According to r2SCAN+U, NaNiF4 [P21/c] has a valence band effective density of states N$_v$ at 300 K of 2.6e+20 per cm³, an energy separation to the next valence band of the same spin of 0.46 eV and an energy separation between the spin-up and spin-down valence-band maxima of 0.35 eV.
At the r2SCAN meta-GGA level, Pd2AuSb [P4/mmm] shows an antimony 5p occupation number per atom of 3.1 and an occupied Sb 5p band center relative to the Fermi level of -4.56 eV.